TPSS predicts that Hf4Fe4Ir2Rh2AlIn3 (Fmm2, orthorhombic) (remark: doubtful: it includes the strain energy of another functional's geometry) has an enthalpy of mixing ΔH_mix from the P-4m2 end members Hf2Fe2IrRhAl2 and Hf2Fe2IrRhIn2 of 2.075 meV atom⁻¹.